Simulation summary

## tetragonal GaNbO4 (I-4, #82)
DFT (PBEsol) results
polycrystalline shear modulus in the Voigt-Reuss-Hill approximation: 16.63 GPa
isotropic Young's modulus in the Voigt–Reuss–Hill (VRH) scheme: 45.18 GPa
E − E(C2/m): 110.6 meV/atom
VRH Poisson's ratio: 0.359
aggregate compressional wave velocity V_P: 5.480 km s⁻¹

## triclinic AgCuCdSnSeS3 (P1, #1)
DFT (PBEsol) results
polycrystalline shear modulus in the Voigt-Reuss-Hill approximation: 19.48 GPa
isotropic Young's modulus in the Voigt–Reuss–Hill (VRH) scheme: 53.14 GPa
largest normal-mode wavenumber at the simulation cell's Brillouin-zone center: 310.4 cm^-1
formation energy referenced to the I-4 phases of AgCuCdSnSe4 and AgCuCdSnS4: 1.560 meV/atom
VRH Poisson's ratio: 0.364
aggregate compressional wave velocity V_P: 4.170 km s⁻¹